Simulation summary

[r2SCAN] Sr2YTaO6 (P21/c): density ρ = 6.38 g/cc, energy above the convex hull of competing phases = -45 meV/atom, cohesive energy (E_coh) = 6.74 eV per atom
[r2SCAN+rVV10] rhombohedral antimony triiodide (R-3): density ρ = 5.03 g/cc, energy above the convex hull of competing phases = -126 meV/atom, cohesive energy (E_coh) = 2.13 eV per atom [experiment: density = 4.848 g/cm³ (trigonal, single crystal, 297 K, specific gravity), cohesive energy = 1.73 eV per atom (heats of formation)]
[r2SCAN+rVV10] TiNa2O3 (C2/c): density ρ = 3.00 g/cc, energy above the convex hull of competing phases = 13 meV/atom, cohesive energy (E_coh) = 5.31 eV per atom [experiment: TiNa2O3 (phase not stated): density = 3.19 g/cm³]
[r2SCAN+rVV10] proton-ordered ice Ic (water): density ρ = 1.01 g/cc, energy above the convex hull of competing phases = -344 meV/atom, cohesive energy (E_coh) = 3.56 eV per atom [experiment: H2O (ice Ih (hexagonal), P63/mmc): density = 0.92 g/cm³; H2O (ice, P63/mmc): cohesive energy = 3.3761 eV per atom (270 K, enthalpy of atomisation from thermochemical data)]
[r2SCAN+rVV10] RbNa2Nb3O9 (P3c1): density ρ = 4.88 g/cc, energy above the convex hull of competing phases = 25 meV/atom, cohesive energy (E_coh) = 6.02 eV per atom
[r2SCAN] LiN3 (lithium azide) (C2/m): density ρ = 1.90 g/cc, energy above the convex hull of competing phases = -2 meV/atom, cohesive energy (E_coh) = 4.15 eV per atom [experiment: density = 1.83 g/cm³ (298 K)]
[r2SCAN] TaZnAl2 (I4/mmm): density ρ = 7.99 g/cc, cohesive energy (E_coh) = 4.38 eV per atom, D(E_F) = 0.364 per eV per atom
[r2SCAN+rVV10] AlScBr6 (R3): density ρ = 4.02 g/cc, energy above the convex hull of competing phases = 10 meV/atom, cohesive energy (E_coh) = 3.70 eV per atom
[r2SCAN+rVV10] ZnLi2F4 (C2/m): density ρ = 3.29 g/cc, energy above the convex hull of competing phases = 41 meV/atom, cohesive energy (E_coh) = 4.11 eV per atom
[r2SCAN] Ru2PaLa4 (C2/c): density ρ = 8.08 g/cc, cohesive energy (E_coh) = 5.32 eV per atom, D(E_F) = 0.859 per eV per atom
[r2SCAN] MgAs2O6 (P-31m): density ρ = 5.00 g/cc, energy above the convex hull of competing phases = -49 meV/atom, cohesive energy (E_coh) = 4.49 eV per atom
[r2SCAN+rVV10] AgNaTe (Pnma): density ρ = 5.80 g/cc, cohesive energy (E_coh) = 2.90 eV per atom
[r2SCAN] NaInO2 (R-3m): density ρ = 5.68 g/cc
[r2SCAN] ThLaB2N2 (Amm2): density ρ = 8.45 g/cc, cohesive energy (E_coh) = 6.60 eV per atom, D(E_F) = 0.185 per eV per atom
[r2SCAN] NbHfYH3 (P4/nmm): density ρ = 7.87 g/cc, energy above the convex hull of competing phases = 54 meV/atom, cohesive energy (E_coh) = 4.48 eV per atom, D(E_F) = 0.42 per eV per atom
[r2SCAN+rVV10] rock-salt NdSe (Fm-3m): density ρ = 7.02 g/cc, energy above the convex hull of competing phases = -69 meV/atom, D(E_F) = 0.47 per eV per atom
[r2SCAN+rVV10] LiNaTe (P63mc): density ρ = 3.68 g/cc, energy above the convex hull of competing phases = 36 meV/atom, cohesive energy (E_coh) = 2.88 eV per atom
[r2SCAN+rVV10] CaNbO2N (calcium niobium oxynitride) (P4bm): density ρ = 4.81 g/cc, cohesive energy (E_coh) = 6.46 eV per atom
[r2SCAN] Ag2AlIO6 (R3): density ρ = 6.13 g/cc, cohesive energy (E_coh) = 3.78 eV per atom
[LDA] zinc blende silver iodide: density ρ = 6.09 g/cc [experiment: density = 5.69 g/cm³ (miersite, cubic, 298 K, X-ray cell volume)]
[r2SCAN+rVV10] SnHgCl3 (C2/m): density ρ = 5.25 g/cc, energy above the convex hull of competing phases = 26 meV/atom, cohesive energy (E_coh) = 2.63 eV per atom
[r2SCAN] ScLi5Cl8 (Cmmm): density ρ = 2.19 g/cc, energy above the convex hull of competing phases = 3 meV/atom, cohesive energy (E_coh) = 3.77 eV per atom
[r2SCAN] Pa3P4 (I-43d): density ρ = 9.52 g/cc, energy above the convex hull of competing phases = -27 meV/atom, cohesive energy (E_coh) = 6.03 eV per atom, D(E_F) = 1.37 per eV per atom
[r2SCAN] GaZn2Cu2Sc (Cmmm): density ρ = 6.95 g/cc, energy above the convex hull of competing phases = 34 meV/atom, cohesive energy (E_coh) = 3.25 eV per atom, D(E_F) = 0.35 per eV per atom
[r2SCAN] LiAsTe2 (Fd-3m): density ρ = 5.46 g/cc, energy above the convex hull of competing phases = 70 meV/atom, cohesive energy (E_coh) = 2.63 eV per atom
[r2SCAN+rVV10] Bi2GeTe4 (P-3m1): density ρ = 6.87 g/cc, energy above the convex hull of competing phases = 41 meV/atom, cohesive energy (E_coh) = 2.92 eV per atom [experiment: Bi2GeTe4 (trigonal, R-3m): density = 7.512 g/cm³ (X-ray density)]
[r2SCAN] Zn4BeO5 (I-4): density ρ = 5.50 g/cc, energy above the convex hull of competing phases = 33 meV/atom, cohesive energy (E_coh) = 4.26 eV per atom
[r2SCAN+rVV10] PbAgSeF (P4/nmm): density ρ = 8.63 g/cc, energy above the convex hull of competing phases = 0 meV/atom, cohesive energy (E_coh) = 3.65 eV per atom
[r2SCAN] BiCuPdZr (F-43m): density ρ = 10.40 g/cc, energy above the convex hull of competing phases = 298 meV/atom, cohesive energy (E_coh) = 4.17 eV per atom, D(E_F) = 0.43 per eV per atom
[PBEsol] Be5NiCo2 (P4/mmm): density ρ = 5.53 g/cc, D(E_F) = 0.39 per eV per atom
[PBEsol] Ru2YbSi2 (I4/mmm): density ρ = 8.82 g/cc, D(E_F) = 0.94 per eV per atom
[r2SCAN] Sr3BiF4 (P4/mmm): density ρ = 5.43 g/cc, energy above the convex hull of competing phases = -7 meV/atom, cohesive energy (E_coh) = 4.84 eV per atom, D(E_F) = 0.09 per eV per atom